Calculated properties

Within DFT (r2SCAN), La<sub>5</sub>Mg<sub>8</sub>Sn<sub>8</sub> [C2/m, No. 12] is found to have an occupation n_5d per La atom of 2.2, an occupied La 5d band center relative to the Fermi level of -2.40 eV, an occupation n_4f per La atom of 0.2, an occupied La 4f band center relative to the Fermi level of -1.55 eV, an occupation n_5s per Sn atom of 1.5 and an occupied Sn 5s band center relative to the Fermi level of -7.77 eV.

Sr3Ce2ThAs6 [C2/m] was studied in r2SCAN+rVV10, where its occupation n_4s per As atom equals 1.6, its centroid of the occupied As 4s PDOS (E<sub>VBM</sub> = 0) equals -9.28 eV, its occupation n_4p per As atom equals 4.1 and its centroid of the occupied As 4p PDOS (E<sub>VBM</sub> = 0) equals -1.24 eV.

Within DFT (r2SCAN), KMg<sub>2</sub>Cl<sub>5</sub> [Cmcm, No. 63] is found to have an occupation n_3p per K atom of 6.0, a centroid of the occupied K 3p PDOS (E<sub>VBM</sub> = 0) of -11.32 eV, an occupation n_3p per Cl atom of 5.8 and a centroid of the occupied Cl 3p PDOS (E<sub>VBM</sub> = 0) of -1.58 eV.

Within DFT (r2SCAN), La3IrPt2Sn3 [P-62m] is found to have an occupation n_5d per La atom of 2.2, an occupied La 5d band center relative to the Fermi level of -2.67 eV, an occupation n_4f per La atom of 0.2, an occupied La 4f band center relative to the Fermi level of -1.97 eV, an occupation n_5d per Ir atom of 8.1 and an occupied Ir 5d band center relative to the Fermi level of -2.55 eV.